First-principles data

When a randomly substituted solid solution of Lu₂Ru₀.₂₅Sn₁.₇₅O₇ (Fd3̄m, #227) is calculated with r²SCAN, the average volume per atom is 12.3 Å³ per atom.